Calculated properties

Within r²SCAN+rVV10, CdMg2Se4Zn [I-42m] is found to have a bulk elastic modulus of 55 GPa.

AlCdCuTe3 [Cm] was studied in r²SCAN+rVV10, where its lattice thermal conductivity κa at room temperature from r2SCAN BTE calculations equals 5.00 W/mK, its BTE-calculated b-direction phonon thermal conductivity κph at room temperature in r2SCAN equals 6.36 W/mK, its lattice thermal conductivity along [001] at room temperature obtained by solving the BTE with r2SCAN force constants equals 5.23 W/mK, its Λ50 at room temperature (phonon BTE, r2SCAN) equals 135.8 nm, its mean κ_lat at room temperature with no phonon–isotope scattering (r2SCAN phonon BTE) equals 5.62 W/mK and its four-phonon (4ph) share of scattering among the phonons responsible for heat transport at room temperature from the Peierls–Boltzmann equation in r2SCAN equals 17.8 %.

Within DFT-r2SCAN, ottemannite Sn2S3 [Pnma] (temperature: 600, carriers: electrons, doping: 19) is found to have an electron mobility μe at 600 K along the second-highest-mobility axis (AMSET) of 13 cm2/V·s, a fraction of electron scattering due to polar phonons in the pure crystal at 600 K of 92 %, a polar optical phonon scattering rate of electrons in the pure crystal at 600 K of 222.5 per ps, an electron mobility at n = 10¹⁹ cm⁻³ and 600 K (AMSET) of 11 cm2/V·s, a σ (AMSET, ne = 10¹⁹ cm⁻³, T = 600 K) of 18 S/cm and an AMSET-calculated best-axis power factor (PF) at 600 K, maximized over electron concentration of 20.6 μW/(cm K²).

Within DFT-r2SCAN, Ba2MnO3 [C2/c] is found to have a bulk elastic modulus of 80 GPa.

Within DFT-r2SCAN, CdO5Zn4 [I-4m2] is found to have a crystallographic density Dx of 5.97 g/cm3, a formation energy ΔEcp relative to the most competing phases of 37 meV atom⁻¹ and an E_coh of 3.61 eV atom⁻¹.

CaF8HfLi2 [I-4] was studied in r²SCAN+rVV10, where its crystallographic density Dx equals 4.76 g/cm3, its formation energy ΔEcp relative to the most competing phases equals -10 meV atom⁻¹ and its E_coh equals 5.50 eV atom⁻¹.

Within DFT-r2SCAN, the (001) surface of Cu2HgGeSeS3 [Cm] (remark: may be polar) is found to have a surface energy per unit area of 0.79 J m⁻².

the (001) Hf4N5Nb surface [I4/m] was studied in DFT-r2SCAN, where its surface energy per unit area equals 1.58 J m⁻².